Relaxed structures from a DFT study of Cd on Si's site at the Frank partial of interstitial type in Si (Fd-3m)

They can include metastable forms and reference structures, such as a clean host or a free molecule. Learned potentials proposed many of the starting structures, and made any amorphous part.

The defect in the dipole's cell (CdSi623), relaxed in r2SCAN with forces of up to 0.17 eV/Å left:
624
Lattice="20.0514 -20.3168 -0.0005 20.2121 20.3168 -0.0013 0 0 15.3992" pbc="T T T"
Si 25.357 -12.395 0.02
Si 18.644 -9.763 0.015
Si 20.89 -9.02 0.038
Si 14.14 -6.757 0.039
Si 25.556 6.804 0.047
Si 18.797 9.021 0.042
Si 25.577 9.193 0.002
Si 21.044 9.774 0.021
Si 14.335 12.399 0.023
Si 25.371 -10.053 0.06
Si 27.657 -9.525 0.106
Si 27.653 -7.145 0.123
Si 20.91 -6.673 0.081
Si 29.921 -6.57 0.136
Si 23.185 -5.996 0.104
Si 16.373 -5.891 0.066
Si 23.223 -3.63 0.147
Si 16.384 -3.513 0.119
Si 11.799 -2.81 0.119
Si 18.662 -2.736 0.132
Cd 28.024 2.662 0.138
Si 21.033 2.75 0.138
Si 23.308 3.536 0.138
Si 16.449 3.604 0.146
Si 23.326 5.916 0.072
Si 16.493 5.98 0.104
Si 9.776 6.559 0.134
Si 18.772 6.67 0.084
Si 12.041 7.139 0.123
Si 12.038 9.52 0.106
Si 14.321 10.056 0.062
Si 29.938 -4.18 0.182
Si 25.497 -2.937 0.178
Si 18.712 -0.364 0.198
Si 20.987 0.377 0.202
Si 14.163 2.894 0.171
Si 9.757 4.163 0.178
Si 25.509 -0.545 0.312
Si 14.174 0.473 0.282
Si 11.914 -0.295 0.426
Si 27.77 0.106 0.485
Si 8.299 -1.338 1.471
Si 31.36 1.36 1.455
Si 6.011 -1.135 1.595
Si 33.726 -1.11 1.649
Si 33.651 1.154 1.598
Si 19.743 -19.146 1.747
Si 35.836 -1.942 1.735
Si 5.952 1.127 1.653
Si 3.842 1.957 1.736
Si 37.807 1.98 1.727
Si 22.085 18.352 1.73
Si 19.938 19.159 1.747
Si 17.56 -15.996 1.827
Si 19.755 -15.203 1.848
Si 6.384 -4.764 1.838
Si 8.503 -3.633 1.838
Si 31.158 3.667 1.772
Si 33.298 4.784 1.813
Si 22.127 16.011 1.834
Si 24.117 -16.061 1.866
Si 26.441 -13.253 1.945
Si 13.084 -13.205 1.855
Si 19.752 -12.873 1.892
Si 15.267 -12.228 1.879
Si 21.987 -12.147 1.917
Si 15.273 -9.87 1.92
Si 10.808 -9.571 1.882
Si 17.501 -9.018 1.944
Si 10.855 -7.192 1.884
Si 33.328 -4.732 1.898
Si 35.622 -4.243 1.869
Si 6.362 4.739 1.897
Si 28.843 7.208 1.865
Si 22.193 9.035 1.949
Si 28.886 9.589 1.882
Si 24.419 9.898 1.926
Si 17.703 12.155 1.921
Si 24.428 12.254 1.886
Si 19.937 12.886 1.898
Si 26.612 13.228 1.862
Si 13.251 13.258 1.947
Si 19.934 15.217 1.853
Si 28.74 -10.444 2.035
Si 22.006 -9.813 1.961
Si 24.282 -9.191 1.988
Si 31.002 -7.504 2.046
Si 24.302 -6.83 2.026
Si 17.516 -6.656 1.988
Si 12.977 -6.029 1.968
Si 19.777 -5.885 2.009
Si 12.966 -3.593 2.034
Si 19.913 5.893 2.013
Si 26.708 6.048 1.975
Si 22.174 6.672 1.994
Si 15.387 6.827 2.026
Si 8.694 7.494 2.044
Si 15.409 9.19 1.989
Si 17.683 9.819 1.964
Si 10.957 10.437 2.036
Si 26.583 -6.218 2.055
Si 26.617 -3.817 2.093
Si 19.809 -3.521 2.055
Si 22.095 -2.795 2.074
Si 15.227 -2.735 2.051
Si 22.12 -0.415 2.137
Si 17.569 0.421 2.13
Si 24.42 2.747 2.098
Si 17.591 2.798 2.074
Si 10.791 3.155 2.137
Si 19.877 3.529 2.059
Si 26.614 3.638 2.084
Si 13.07 3.799 2.087
Si 13.108 6.205 2.051
Si 28.907 -3.216 2.169
Si 15.303 -0.34 2.18
Si 24.385 0.34 2.188
Si 10.877 0.718 2.425
Si 28.813 -0.816 2.458
Si 8.826 -0.068 3.333
Si 30.849 0.07 3.317
Si 5.034 -1.924 3.542
Si 34.644 1.942 3.537
Si 32.531 -1.586 3.571
Si 2.879 -1.156 3.645
Si 36.8 1.173 3.642
Si 7.153 1.596 3.572
Si 20.756 -18.342 3.676
Si 36.838 -1.142 3.659
Si 2.842 1.156 3.66
Si 29.947 4.166 3.742
Si 34.503 4.234 3.733
Si 18.924 18.356 3.676
Si 20.831 -16.001 3.768
Si 23.048 -15.263 3.793
Si 16.463 -15.225 3.753
Si 23.077 -12.95 3.839
Si 16.431 -12.904 3.8
Si 18.644 -12.098 3.821
Si 11.954 -10.231 3.808
Si 14.114 -9.164 3.848
Si 9.706 -6.537 3.799
Si 5.18 -4.213 3.754
Si 9.727 -4.148 3.786
Si 32.245 -3.875 3.82
Si 7.445 3.881 3.818
Si 29.985 6.559 3.785
Si 32.121 7.72 3.783
Si 27.74 10.254 3.808
Si 21.049 12.114 3.827
Si 27.784 12.617 3.791
Si 23.26 12.925 3.807
Si 16.613 12.96 3.843
Si 23.223 15.246 3.765
Si 16.641 15.274 3.797
Si 18.857 16.014 3.773
Si 25.357 -12.396 3.871
Si 25.371 -10.054 3.911
Si 18.648 -9.758 3.865
Si 20.897 -9.011 3.889
Si 14.132 -6.772 3.889
Si 20.92 -6.66 3.931
Si 16.366 -5.899 3.917
Si 27.874 2.822 3.946
Si 23.325 5.911 3.922
Si 18.772 6.67 3.935
Si 25.556 6.806 3.891
Si 18.796 9.021 3.893
Si 25.574 9.195 3.856
Si 21.044 9.773 3.871
Si 14.321 10.055 3.912
Si 14.335 12.399 3.873
Si 27.656 -9.527 3.957
Si 27.654 -7.148 3.976
Si 29.924 -6.585 3.996
Si 23.199 -5.975 3.953
Si 29.941 -4.2 4.05
Si 23.241 -3.599 3.996
Si 16.379 -3.52 3.97
Si 25.528 -2.895 4.024
Si 11.798 -2.811 3.969
Si 18.656 -2.741 3.983
Si 18.704 -0.369 4.05
Si 21.004 2.748 4.003
Si 14.163 2.893 4.021
Si 23.267 3.528 3.999
Si 16.449 3.604 3.997
Si 9.758 4.162 4.028
Si 16.493 5.979 3.955
Si 9.777 6.559 3.984
Si 12.042 7.139 3.973
Si 12.038 9.52 3.957
Si 25.515 -0.472 4.138
Si 20.977 0.374 4.053
Si 14.174 0.472 4.133
Si 11.913 -0.295 4.276
Si 27.778 0.288 4.27
Si 8.299 -1.337 5.32
Si 31.377 1.343 5.307
Si 6.012 -1.134 5.444
Si 33.667 1.149 5.441
Si 33.732 -1.114 5.5
Si 5.952 1.127 5.502
Si 19.743 -19.145 5.597
Si 35.841 -1.945 5.585
Si 3.842 1.957 5.586
Si 37.807 1.981 5.576
Si 31.175 3.646 5.65
Si 22.084 18.353 5.579
Si 19.936 19.16 5.597
Si 24.12 -16.061 5.714
Si 17.558 -15.994 5.673
Si 19.755 -15.202 5.695
Si 13.08 -13.208 5.704
Si 19.755 -12.871 5.742
Si 15.263 -12.231 5.728
Si 10.808 -9.574 5.732
Si 10.855 -7.194 5.733
Si 6.384 -4.764 5.688
Si 33.329 -4.732 5.748
Si 35.623 -4.246 5.719
Si 8.502 -3.633 5.687
Si 6.364 4.739 5.746
Si 33.299 4.781 5.666
Si 28.839 7.212 5.723
Si 28.886 9.592 5.731
Si 24.427 12.255 5.738
Si 19.936 12.886 5.747
Si 26.612 13.227 5.711
Si 19.933 15.217 5.703
Si 22.126 16.013 5.682
Si 26.442 -13.253 5.795
Si 21.989 -12.144 5.766
Si 15.272 -9.873 5.769
Si 22.01 -9.809 5.81
Si 24.286 -9.184 5.837
Si 17.5 -9.018 5.793
Si 17.517 -6.656 5.837
Si 12.976 -6.031 5.817
Si 26.719 6.044 5.81
Si 22.175 6.671 5.843
Si 22.192 9.034 5.8
Si 15.408 9.19 5.839
Si 17.683 9.82 5.814
Si 24.417 9.899 5.777
Si 17.703 12.155 5.77
Si 13.252 13.258 5.798
Si 28.741 -10.444 5.885
Si 31.004 -7.507 5.903
Si 24.307 -6.82 5.875
Si 26.588 -6.205 5.902
Si 19.78 -5.882 5.859
Si 26.623 -3.797 5.94
Si 12.965 -3.594 5.884
Si 19.811 -3.519 5.903
Si 22.099 -2.79 5.924
Si 15.225 -2.737 5.902
Si 24.462 2.744 5.909
Si 17.582 2.798 5.932
Si 19.863 3.529 5.92
Si 26.723 3.604 5.884
Si 13.07 3.798 5.937
Si 19.913 5.893 5.865
Si 13.107 6.204 5.901
Si 15.387 6.826 5.876
Si 8.695 7.494 5.894
Si 10.958 10.434 5.889
Si 28.901 -3.157 5.993
Si 22.122 -0.413 5.983
Si 15.301 -0.342 6.031
Si 24.39 0.347 6.036
Si 17.566 0.421 5.982
Si 10.791 3.155 5.988
Si 28.809 -0.713 6.28
Si 10.877 0.718 6.275
Si 8.825 -0.068 7.183
Si 30.86 0.081 7.181
Si 5.034 -1.922 7.391
Si 32.534 -1.584 7.421
Si 7.152 1.596 7.422
Si 34.645 1.938 7.389
Si 20.756 -18.342 7.526
Si 2.878 -1.157 7.494
Si 36.838 -1.142 7.51
Si 2.842 1.156 7.51
Si 36.801 1.172 7.491
Si 18.925 18.356 7.527
Si 20.836 -16 7.613
Si 23.052 -15.261 7.64
Si 16.466 -15.226 7.602
Si 16.433 -12.905 7.648
Si 9.706 -6.538 7.647
Si 5.179 -4.211 7.602
Si 9.726 -4.148 7.635
Si 29.966 4.165 7.61
Si 34.508 4.231 7.58
Si 29.989 6.558 7.639
Si 32.123 7.721 7.632
Si 27.784 12.617 7.64
Si 16.642 15.273 7.647
Si 23.221 15.251 7.613
Si 18.857 16.013 7.623
Si 23.08 -12.948 7.688
Si 25.36 -12.392 7.72
Si 18.645 -12.097 7.669
Si 11.956 -10.23 7.658
Si 18.65 -9.757 7.714
Si 14.116 -9.163 7.697
Si 20.898 -9.008 7.738
Si 14.134 -6.771 7.738
Si 32.246 -3.872 7.67
Si 7.444 3.88 7.669
Si 25.565 6.789 7.736
Si 18.795 9.022 7.743
Si 25.58 9.184 7.699
Si 21.042 9.773 7.72
Si 27.741 10.252 7.657
Si 21.047 12.115 7.676
Si 14.335 12.399 7.723
Si 23.256 12.932 7.654
Si 16.614 12.959 7.693
Si 25.374 -10.049 7.76
Si 27.659 -9.522 7.806
Si 27.655 -7.139 7.824
Si 20.923 -6.658 7.78
Si 29.919 -6.559 7.837
Si 23.202 -5.971 7.803
Si 16.368 -5.898 7.766
Si 23.244 -3.594 7.846
Si 16.381 -3.518 7.819
Si 11.798 -2.811 7.819
Si 18.66 -2.738 7.832
Si 21.035 2.749 7.84
Si 27.899 2.823 7.825
Si 23.316 3.53 7.832
Si 23.331 5.911 7.772
Si 16.492 5.979 7.805
Si 9.776 6.558 7.834
Si 18.771 6.671 7.784
Si 12.042 7.136 7.823
Si 12.039 9.515 7.808
Si 14.321 10.055 7.762
Si 29.935 -4.159 7.885
Si 25.531 -2.887 7.875
Si 18.709 -0.366 7.898
Si 20.985 0.376 7.902
Si 14.159 2.893 7.874
Si 16.443 3.604 7.851
Si 9.756 4.162 7.878
Si 25.519 -0.463 7.99
Si 14.173 0.472 7.984
Si 11.912 -0.295 8.126
Si 27.779 0.302 8.137
Si 8.298 -1.336 9.169
Si 31.385 1.353 9.17
Si 6.011 -1.134 9.294
Si 33.672 1.15 9.297
Si 19.743 -19.146 9.446
Si 35.839 -1.945 9.436
Si 33.728 -1.114 9.355
Si 5.952 1.127 9.352
Si 3.841 1.957 9.436
Si 37.808 1.98 9.427
Si 22.085 18.353 9.429
Si 19.938 19.159 9.447
Si 17.576 -15.994 9.514
Si 19.767 -15.201 9.541
Si 6.383 -4.761 9.535
Si 8.502 -3.632 9.535
Si 31.194 3.654 9.511
Si 33.315 4.787 9.515
Si 22.127 16.012 9.534
Si 24.116 -16.061 9.565
Si 26.441 -13.253 9.644
Si 13.086 -13.203 9.553
Si 19.758 -12.87 9.589
Si 15.268 -12.227 9.576
Si 21.992 -12.142 9.615
Si 15.275 -9.87 9.618
Si 10.811 -9.569 9.582
Si 17.503 -9.015 9.642
Si 10.856 -7.19 9.582
Si 33.328 -4.731 9.599
Si 35.623 -4.246 9.568
Si 6.361 4.739 9.596
Si 28.847 7.218 9.576
Si 22.192 9.034 9.647
Si 28.889 9.598 9.582
Si 24.414 9.905 9.611
Si 17.703 12.155 9.621
Si 24.425 12.259 9.579
Si 19.937 12.886 9.598
Si 26.61 13.231 9.557
Si 13.251 13.259 9.647
Si 19.934 15.217 9.553
Si 28.74 -10.444 9.734
Si 22.012 -9.807 9.659
Si 24.288 -9.182 9.686
Si 31.002 -7.503 9.74
Si 24.309 -6.818 9.725
Si 17.52 -6.654 9.686
Si 12.977 -6.029 9.666
Si 19.782 -5.88 9.708
Si 12.966 -3.592 9.733
Si 26.734 3.619 9.743
Si 19.914 5.893 9.712
Si 26.726 6.056 9.673
Si 22.176 6.671 9.69
Si 15.386 6.827 9.726
Si 8.694 7.494 9.743
Si 15.408 9.19 9.689
Si 17.682 9.82 9.664
Si 10.956 10.437 9.732
Si 26.59 -6.202 9.752
Si 26.625 -3.793 9.791
Si 19.815 -3.516 9.753
Si 28.904 -3.151 9.846
Si 22.104 -2.787 9.775
Si 15.227 -2.735 9.751
Si 22.127 -0.409 9.835
Si 17.572 0.421 9.831
Si 24.477 2.748 9.77
Si 17.594 2.798 9.775
Si 10.789 3.155 9.838
Si 19.883 3.53 9.758
Si 13.067 3.799 9.789
Si 13.107 6.204 9.752
Si 15.304 -0.34 9.88
Si 24.395 0.35 9.892
Si 28.809 -0.707 10.146
Si 10.876 0.718 10.126
Si 8.825 -0.069 11.033
Si 30.861 0.093 11.042
Si 5.034 -1.924 11.241
Si 34.648 1.942 11.244
Si 32.527 -1.583 11.276
Si 2.879 -1.157 11.345
Si 36.802 1.17 11.342
Si 7.152 1.596 11.272
Si 20.755 -18.342 11.375
Si 16.497 -15.22 11.441
Si 36.839 -1.144 11.36
Si 2.841 1.156 11.36
Si 34.551 4.237 11.411
Si 18.926 18.355 11.376
Si 20.831 -16.001 11.467
Si 23.047 -15.263 11.493
Si 23.077 -12.95 11.538
Si 16.441 -12.9 11.494
Si 18.651 -12.094 11.517
Si 11.96 -10.223 11.508
Si 14.12 -9.158 11.545
Si 9.707 -6.532 11.495
Si 5.18 -4.213 11.453
Si 9.726 -4.144 11.483
Si 32.246 -3.872 11.52
Si 7.443 3.881 11.518
Si 29.992 4.18 11.467
Si 30 6.57 11.493
Si 32.133 7.731 11.48
Si 25.572 9.214 11.54
Si 27.739 10.267 11.502
Si 21.049 12.114 11.526
Si 27.782 12.628 11.487
Si 23.26 12.925 11.505
Si 16.613 12.959 11.543
Si 23.223 15.246 11.464
Si 16.641 15.273 11.497
Si 18.857 16.013 11.473
Si 25.357 -12.395 11.569
Si 25.372 -10.053 11.609
Si 18.653 -9.754 11.563
Si 20.901 -9.007 11.587
Si 14.135 -6.767 11.588
Si 20.924 -6.657 11.629
Si 16.37 -5.896 11.615
Si 23.33 5.918 11.624
Si 18.772 6.67 11.633
Si 25.55 6.831 11.569
Si 18.796 9.021 11.592
Si 21.044 9.774 11.569
Si 14.321 10.056 11.612
Si 14.334 12.399 11.573
Si 27.656 -9.525 11.655
Si 27.653 -7.144 11.673
Si 29.921 -6.575 11.677
Si 23.203 -5.971 11.653
Si 29.939 -4.186 11.723
Si 23.247 -3.595 11.697
Si 16.383 -3.516 11.668
Si 25.534 -2.891 11.729
Si 11.799 -2.809 11.668
Si 18.661 -2.737 11.682
Si 18.714 -0.365 11.749
Si 21.037 2.75 11.691
Si 27.924 2.832 11.698
Si 14.164 2.893 11.721
Si 23.319 3.536 11.683
Si 16.45 3.604 11.696
Si 9.755 4.163 11.728
Si 16.494 5.98 11.654
Si 9.776 6.559 11.684
Si 12.041 7.14 11.672
Si 12.037 9.521 11.656
Si 25.52 -0.466 11.846
Si 20.992 0.376 11.756
Si 14.174 0.473 11.832
Si 11.914 -0.294 11.975
Si 27.779 0.29 12.015
Si 8.298 -1.338 13.02
Si 31.376 1.367 13.034
Si 6.011 -1.135 13.144
Si 33.664 1.151 13.148
Si 33.729 -1.112 13.204
Si 5.951 1.126 13.202
Si 19.742 -19.146 13.297
Si 35.839 -1.945 13.285
Si 3.841 1.957 13.285
Si 37.806 1.98 13.278
Si 31.274 3.683 13.341
Si 33.37 4.803 13.337
Si 22.085 18.352 13.279
Si 19.938 19.159 13.297
Si 24.116 -16.061 13.415
Si 17.562 -15.995 13.374
Si 19.756 -15.203 13.397
Si 13.101 -13.191 13.398
Si 19.753 -12.873 13.441
Si 15.279 -12.219 13.423
Si 10.814 -9.557 13.431
Si 10.856 -7.183 13.43
Si 6.384 -4.763 13.388
Si 33.328 -4.732 13.449
Si 35.623 -4.246 13.418
Si 8.503 -3.633 13.387
Si 6.361 4.739 13.447
Si 28.856 7.25 13.421
Si 28.889 9.619 13.426
Si 24.428 12.255 13.435
Si 19.937 12.885 13.447
Si 26.612 13.228 13.411
Si 19.934 15.217 13.403
Si 22.127 16.011 13.383
Si 26.441 -13.253 13.494
Si 21.988 -12.146 13.466
Si 15.28 -9.863 13.466
Si 22.008 -9.812 13.509
Si 24.284 -9.188 13.536
Si 17.506 -9.012 13.491
Si 17.521 -6.651 13.536
Si 12.979 -6.024 13.516
Si 26.682 3.745 13.484
Si 26.717 6.123 13.501
Si 22.174 6.674 13.543
Si 22.193 9.036 13.497
Si 15.408 9.19 13.538
Si 17.683 9.82 13.514
Si 24.419 9.9 13.473
Si 17.703 12.155 13.471
Si 13.25 13.258 13.497
Si 28.739 -10.444 13.584
Si 31.001 -7.5 13.593
Si 24.304 -6.827 13.574
Si 26.585 -6.211 13.601
Si 19.782 -5.88 13.558
Si 26.627 -3.808 13.642
Si 12.967 -3.59 13.583
Si 19.815 -3.515 13.602
Si 22.103 -2.788 13.626
Si 15.228 -2.734 13.6
Si 17.593 2.798 13.623
Si 24.486 2.752 13.631
Si 19.88 3.53 13.608
Si 13.069 3.799 13.636
Si 19.914 5.894 13.562
Si 13.107 6.206 13.6
Si 15.387 6.827 13.575
Si 8.694 7.494 13.593
Si 10.956 10.439 13.584
Si 28.919 -3.187 13.674
Si 22.139 -0.406 13.689
Si 15.304 -0.339 13.729
Si 17.571 0.422 13.68
Si 10.791 3.155 13.687
Si 24.416 0.341 13.759
Si 28.807 -0.78 13.996
Si 10.877 0.718 13.975
Si 8.825 -0.068 14.883
Si 30.835 0.078 14.883
Si 5.034 -1.924 15.091
Si 32.521 -1.581 15.12
Si 7.152 1.596 15.122
Si 34.642 1.939 15.095
Si 20.755 -18.342 15.225
Si 2.879 -1.157 15.194
Si 36.839 -1.143 15.209
Si 2.842 1.155 15.21
Si 36.799 1.171 15.193
Si 30.057 4.306 15.215
Si 18.925 18.355 15.226
Si 20.83 -16.001 15.318
Si 23.047 -15.263 15.343
Si 16.469 -15.227 15.306
Si 16.43 -12.906 15.349
Si 9.707 -6.536 15.348
Si 5.18 -4.213 15.303
Si 9.727 -4.147 15.335
Si 34.513 4.231 15.285
Si 30.051 6.632 15.33
Si 32.162 7.777 15.326
Si 27.784 12.62 15.341
Si 23.223 15.247 15.314
Si 16.641 15.274 15.347
Si 18.857 16.013 15.323
Si 23.077 -12.95 15.388
Si 18.642 -12.101 15.37
Si 11.976 -10.194 15.356
Si 14.131 -9.142 15.395
Si 32.247 -3.872 15.37
Si 7.444 3.881 15.368
Si 27.741 10.256 15.359
Si 21.049 12.114 15.376
Si 23.26 12.926 15.357
Si 16.613 12.96 15.393
